First-principles data

Crystal & Symmetry & Case & Theory & Calculated band-gap energy [eV] \\
\hline
C₄N₅Se₃ & P1̄ & under biaxial strain of +2% in the (001) plane & HSE03 & 0.00 \\